DFT results

According to PBEsol, trigonal Te in P3221 (remark: doubtful) has an average nearest-neighbour interatomic distance of 2.926 angstrom. According to PBE, a 2D slab of SnCuO2 has an average nearest-neighbour interatomic distance of 2.029 angstrom, a geometric thickness (center to center of the outermost atoms) of 1.546 angstrom, a lattice parameter a of 3.840 angstrom and a mean distance d_avg of the 4 nearest atoms from the Cu site of 1.952 angstrom. At the PBE level, a 2D slab of ZrTe5 (both in-plane lattice constants changed by +1.5%) shows an average nearest-neighbour interatomic distance of 2.905 angstrom, a geometric thickness (center to center of the outermost atoms) of 5.348 angstrom, a minimum distance from Zr to its nearest neighbors of 2.980 angstrom and a d_max from Zr to its first coordination shell of 3.011 angstrom. At the r²SCAN level, Ru2CoNiAl4 in Cmmm (-3% biaxial strain in the (001) plane, other dimensions held) shows an average nearest-neighbour interatomic distance of 2.465 angstrom, a minimum distance from Al to its nearest neighbors of 2.451 angstrom and a d_max from Al to its first coordination shell of 2.945 angstrom. At the rev-vdW-DF2 level, SnGeSSe in P21/m (-1.5% biaxial strain in the (001) plane, other dimensions held) shows an average nearest-neighbour interatomic distance of 2.556 angstrom, a minimum distance from Ge to its nearest neighbors of 2.455 angstrom and a d_max from Ge to its first coordination shell of 2.628 angstrom. According to PBEsol, Na6AsPS4Se4 in No. 1 ((001)-plane biaxial strain: +1%, cell clamped out of plane) has an average nearest-neighbour interatomic distance of 2.454 angstrom, a minimum distance from S to its nearest neighbors of 2.056 angstrom and a d_max from S to its first coordination shell of 2.200 angstrom. According to PBE, Pb3Ti2SnO9 in Cm (+1.5% biaxial strain in the (001) plane, other dimensions held) has an average nearest-neighbour interatomic distance of 2.026 angstrom, a minimum distance from O to its nearest neighbors of 1.726 angstrom and a d_max from O to its first coordination shell of 2.093 angstrom. According to PBE, ordered In0.5AlGa0.5O3 in No. 146 ((0001)-plane biaxial strain: +3%, cell clamped out of plane) has an average nearest-neighbour interatomic distance of 1.967 angstrom, a minimum distance from O to its nearest neighbors of 1.928 angstrom and a d_max from O to its first coordination shell of 2.139 angstrom. At the PBEsol level, a sheet of HfNbSe4 (+1% uniaxial strain in its plane, at right angles to a shortest lattice vector, other dimensions held) shows an average nearest-neighbour interatomic distance of 2.611 angstrom, a geometric thickness (center to center of the outermost atoms) of 3.251 angstrom, a minimum distance from Nb to its nearest neighbors of 2.604 angstrom and a d_max from Nb to its first coordination shell of 2.606 angstrom. According to PBEsol, MnCoS2 in No. 166 (constrained to the FeCoS2 lattice) has an average nearest-neighbour interatomic distance of 2.313 angstrom and a mean distance d_avg of the 6 nearest atoms from the Mn site of 2.424 angstrom. According to PBE, a 2D slab of ZrSe2 (constrained to the VSe2 lattice) has an average nearest-neighbour interatomic distance of 2.643 angstrom, a geometric thickness (center to center of the outermost atoms) of 3.598 angstrom and a mean distance d_avg of the 6 nearest atoms from the Zr site of 2.643 angstrom. According to LDA, stishovite (SiO2) in No. 136 (+6.75% shear deformation between [001] and [110]) has an average nearest-neighbour interatomic distance of 1.741 angstrom, a minimum distance from O to its nearest neighbors of 1.718 angstrom and a d_max from O to its first coordination shell of 1.811 angstrom. According to PBE, RuRh in No. 10 (constrained to the RuCo lattice) has an average nearest-neighbour interatomic distance of 2.565 angstrom and a mean distance d_avg of the 12 nearest atoms from the Rh site of 2.591 angstrom. At the LDA level, AgCu5Sn2 in No. 6 ((001)-plane biaxial strain: +1%, cell clamped out of plane) shows an average nearest-neighbour interatomic distance of 2.606 angstrom, a minimum distance from Sn to its nearest neighbors of 2.672 angstrom and a d_max from Sn to its first coordination shell of 2.958 angstrom. At the PBE+D3(BJ) level, Cd2Zr2P3Cl3 in No. 12 (uniaxial ε_[001] = +3%, ε_⊥ = 0) shows an average nearest-neighbour interatomic distance of 2.590 angstrom, a minimum distance from P to its nearest neighbors of 2.491 angstrom and a d_max from P to its first coordination shell of 2.708 angstrom. According to PBEsol, HfZrTiN3 in No. 156 (uniaxial ε_[11-20] = +2.4%, ε_⊥ = 0) has an average nearest-neighbour interatomic distance of 2.189 angstrom, a minimum distance from N to its nearest neighbors of 2.137 angstrom and a d_max from N to its first coordination shell of 2.311 angstrom. At the PBE level, a 2D slab of MoSe2 (uniaxial Δa/a_0 = +1% at fixed transverse dimensions, with a the shortest lattice vector) shows an average nearest-neighbour interatomic distance of 2.540 angstrom, a geometric thickness (center to center of the outermost atoms) of 3.328 angstrom, a minimum distance from Se to its nearest neighbors of 2.540 angstrom and a d_max from Se to its first coordination shell of 2.547 angstrom. According to PBEsol, half-Heusler TiNiSi (constrained to the VNiSi lattice) has an average nearest-neighbour interatomic distance of 2.347 angstrom and a mean distance d_avg of the 4 nearest atoms from the Ti site of 2.347 angstrom. At the PBEsol level, GaVC2 in P3m1 (+3.6% biaxial strain in the (0001) plane, other dimensions held) shows an average nearest-neighbour interatomic distance of 1.982 angstrom. At the PBE level, Ca2Mn2N in No. 123 ((001)-plane biaxial strain: +1%, cell clamped out of plane) shows an average nearest-neighbour interatomic distance of 2.404 angstrom, a minimum distance from Mn to its nearest neighbors of 1.872 angstrom and a d_max from Mn to its first coordination shell of 3.168 angstrom. At the PBEsol level, HfWO4 in Cmmm (on the lattice of HfVO4) shows an average nearest-neighbour interatomic distance of 1.978 angstrom and a mean distance d_avg of the 6 nearest atoms from the W site of 1.987 angstrom. According to PBEsol, a 2D slab of CrNbSe4 (both in-plane lattice constants changed by +2.4%) has an average nearest-neighbour interatomic distance of 2.494 angstrom, a geometric thickness (center to center of the outermost atoms) of 3.226 angstrom, a minimum distance from Cr to its nearest neighbors of 2.477 angstrom and a d_max from Cr to its first coordination shell of 2.510 angstrom. At the PBEsol level, ZrMoP in P-62m (+1.6% biaxial strain in the (0001) plane, other dimensions held) shows an average nearest-neighbour interatomic distance of 2.591 angstrom, a minimum distance from Zr to its nearest neighbors of 2.729 angstrom and a d_max from Zr to its first coordination shell of 3.000 angstrom. According to PBEsol, Mn2CoNiP2 in No. 11 (+1.5% shear deformation between [001] and [010]) has an average nearest-neighbour interatomic distance of 2.219 angstrom, a minimum distance from Ni to its nearest neighbors of 2.171 angstrom and a d_max from Ni to its first coordination shell of 2.734 angstrom. At the PBEsol level, a 2D slab of ordered NbS1.5Se0.5 shows an average nearest-neighbour interatomic distance of 2.476 angstrom, a geometric thickness (center to center of the outermost atoms) of 3.276 angstrom, a lattice parameter a of 3.331 angstrom, a cell length b of 5.770 angstrom and a mean distance d_avg of the 6 nearest atoms from the Nb site of 2.492 angstrom. At the PBEsol level, IrMoNi2Si4 in No. 6 (constrained to the IrCoNi2Si4 lattice) shows an average nearest-neighbour interatomic distance of 2.309 angstrom and a mean distance d_avg of the 10 nearest atoms from the Mo site of 2.542 angstrom. According to PBEsol, Na2PO8Cl in P3 (+3% uniaxial strain along [0001], other dimensions held) has an average nearest-neighbour interatomic distance of 1.621 angstrom, a minimum distance from Cl to its nearest neighbors of 1.455 angstrom and a d_max from Cl to its first coordination shell of 1.455 angstrom. At the PBEsol level, CuNi3Al4 in No. 123 (constrained to the PtNi3Al4 lattice) shows an average nearest-neighbour interatomic distance of 2.506 angstrom and a mean distance d_avg of the 14 nearest atoms from the Cu site of 2.741 angstrom. According to PBEsol, a 2D slab of TiBr3 (both in-plane lattice constants changed by -0.75%) has an average nearest-neighbour interatomic distance of 2.550 angstrom, a geometric thickness (center to center of the outermost atoms) of 3.011 angstrom, a minimum distance from Br to its nearest neighbors of 2.550 angstrom and a d_max from Br to its first coordination shell of 2.550 angstrom. According to PBEsol, Fe2Rh3In in No. 164 ((11-20)-plane biaxial strain: +1%, cell clamped out of plane) has an average nearest-neighbour interatomic distance of 2.589 angstrom, a minimum distance from Rh to its nearest neighbors of 2.553 angstrom and a d_max from Rh to its first coordination shell of 3.242 angstrom. According to PBE, Sr2ZrRuO6 in C2/m (-2.4% uniaxial strain along [001], other dimensions held) has an average nearest-neighbour interatomic distance of 2.101 angstrom, a minimum distance from O to its nearest neighbors of 1.977 angstrom and a d_max from O to its first coordination shell of 2.087 angstrom. At the PBE level, HfSnSi2O8 in No. 119 ((110)-plane biaxial strain: +3%, cell clamped out of plane) shows an average nearest-neighbour interatomic distance of 1.760 angstrom, a minimum distance from Sn to its nearest neighbors of 2.184 angstrom and a d_max from Sn to its first coordination shell of 2.352 angstrom.